one-shot HSE06 on r2SCAN+rVV10 orbitals and geometries gives a freestanding (011)-oriented ZrO₂ thin film 6 cation layers thick, cut from the ferroelectric orthorhombic Pca2_1 phase (polar axis c, 1×2 cell, with 1 × (O²⁻ added on the positive face and O²⁻ taken off on the negative face) per 76 Å² cell) (remark: not checked against measurements; the k-mesh can miss a band edge) an IP of the P+ surface of 6.94 eV, an ionization energy of the negative polar surface of 6.63 eV, an electron affinity χ of the positively poled surface of 1.91 eV, an electron affinity (negative polarization face) of 1.61 eV and a computed Eg (counting any surface states) of 5.0 eV.

HSE06 on r2SCAN+rVV10 geometries gives Si-doped m-ZrO₂ (P21/c), 6.25 cat% Si (stress-free, one quasi-random Zr30Si2O64 cell) (remark: not checked against measurements) a HOMO offset relative to the polar orthorhombic Pca2_1 phase, with levels aligned at the anions of -0.05 eV and an E_CBM − E_CBM(polar Pca21 phase), aligned at the anions of -0.08 eV.

r2SCAN+rVV10 predicts that a bilayer of α-In2Se3-type Ga2Se3 (fourfold side up) on α-In2Se3-type Ga2Se3 (fourfold side down) midway between AbBcA BcAaB and AbBcA CaBbC stacking (sites lettered from the bottom, anions in capitals) (remark: not checked against measurements) has an energy relative to AbBcA BcAaB stacking of 20.10 meV per unit cell and an interlayer distance between facing atomic planes of 3.356 angstrom.

r2SCAN+rVV10 predicts that polar orthorhombic ZrO₂ with Ge substituting for 6.25% of the cations ((001) film at +1% biaxial strain, one quasi-random Zr30Ge2O64 cell, uniform polarization reversal through the tetragonal structure) (remark: the tetragonal structure is distorted) has a mean anion–cation relative displacement of 0.441 angstrom and an average effective charge carried by an anion during switching of -1.90 e.

rev-vdW-DF2 predicts that the reaction Ti(cyclo[CCHCHCHCH])Cl3* → TiCl3* + cyclo[CCHCHCHCH]* on Al-terminated γ-TiAl(110) (remark: this method puts whole depositions too far uphill) has a ΔEr (each adsorbed species calculated separately) of 0.41 eV.

DFT-PBEsol predicts that randomly distributed substitutional W on Si sites in W₅Si₃ (pentatungsten trisilicide) [No. 140] (6.2 per 100 lattice sites, or 17% of the Si sites) has a minimum interatomic distance r_min for Si-Si pairs of 2.43 angstrom, a closest Si···W contact of 2.40 angstrom and a minimum interatomic distance r_min for W-W pairs of 2.42 angstrom.

HSE06 on r2SCAN+rVV10 geometries gives Ca/Si co-substituted wurtzite Al₀.₆₇Sc₀.₃₃N with cation-site fractions of 4.17% Ca and 4.17% Si (stress-free, one quasi-random Al28Sc16Si2Ca2N48 cell, uniform polarization reversal through the layered hexagonal structure) (remark: not checked against measurements) an energy barrier to polarisation reversal, ΔEb of 93.8 meV per formula unit.

r2SCAN-D4//ωB97X-D3(BJ) predicts that the gas-phase dissociative electron attachment e⁻ + Hnacnac → CH3NC(CH3)CHCCH3⁻ + NHMe (parent molecule: N,N'-dimethyl-2,4-pentanediimine (enamine)) (remark: not checked against measurements) has a thermochemical reaction threshold ΔE(0 K) of 3.13 eV.